First-principles data

harmonic transition-state theory on rev-vdW-DF2 run on reaction Mo(CH2CHCH2)Cp(CO)2* + O* → Mo(CH2CHCH2)Cp(CO)* + CO2* on Mo(111) (remark: this method missed its lab check on barriers; the barrier may be far too high, as the path may not begin at the reactant's lowest pose; only an estimate, as no saddle converged) finished: lg(kf/s⁻¹) at 200 °C, site-normalised, unit coverages = -6.4, lg(kf/s⁻¹) at 300 °C, site-normalised, unit coverages = -2.8, lg(kf/s⁻¹) at 400 °C, site-normalised, unit coverages = -0.2